Simulation summary

With r²SCAN, we obtain for In₃Nb in I4/mmm a density of 8.740 g/cm³, a mean distance to the nearest neighbour of 2.956 Å, a lattice constant a of 4.181 Å, a lattice constant c of 9.507 Å and a mean distance from the Nb site to its 12 nearest neighbours of 3.096 Å.